First-principles data

The initial uptake of bis(cyclopentadienyl)dihydridomolybdenum with no inhibitor on bare Mo(110) versus amorphous Si3N4 with 4.3 NH2 and 4.3 NH per nm² (precursor at 10 Pa) was studied in transition-state theory on optB88-vdW//r²SCAN+rVV10 (no better than guessing on published processes) (remark: r2SCAN+rVV10 missed its lab check on sticking probabilities; first steps on ideal surfaces, not a film's selectivity; one patch of a glass that a learned potential made; the slab has a lower form; this approach missed its lab check on selectivity; uptake on Mo(110) may be too high), where its log10(R_Mo(110)/R_Si3N4) for uptake at 150 °C equals 18.5, its log10(R_Mo(110)/R_Si3N4) for uptake at 250 °C equals 16.1 and its log10(R_Mo(110)/R_Si3N4) for uptake at 350 °C equals 14.3.